Calculated properties

We ran r2SCAN on Cl on O's site in amorphous In-Ga-Zn oxide (In:Ga:Zn = 1:3:2) (charge +1, as a chloride ion, with Cl bonded to Ga at 2.29 Å, In at 2.55 Å, In at 2.80 Å) (remark: a learned potential made the glass) and found that its maximum harmonic wavenumber ν̃_max of the defect atoms, host held fixed is 331 1/cm and its Bader charge q<sub>Bader</sub> of that Cl is -0.63 e.
We ran r2SCAN on a substitutional fluorine impurity (F_O) in low-density (5.53 g cm⁻³) amorphous InGaZnO<sub>4</sub> (charge +1, as a fluoride ion, with F bonded to Zn at 1.91 Å, In at 2.10 Å) (remark: a learned potential made the glass) and found that its maximum harmonic wavenumber ν̃_max of the defect atoms, host held fixed is 467 1/cm and its Bader charge q<sub>Bader</sub> of that F is -0.77 e.